{"compound": "InGaZnO4 in the amorphous state", "system": "O atom (bonded to 1 In and 2 Zn; 3.48 Å from the defect) at an O vacancy (charge 0; the missing O was bonded to 1 In and 3 Zn; nearest metals In at 1.6 Å, Zn at 1.8 Å, Zn at 2.2 Å, Zn at 2.6 Å and In at 3.2 Å)", "method": "HSE06 on r2SCAN geometries", "remark": "such values missed their lab check; a learned potential made the glass", "¹⁷O quadrupolar coupling constant C_Q [MHz]": 2.61}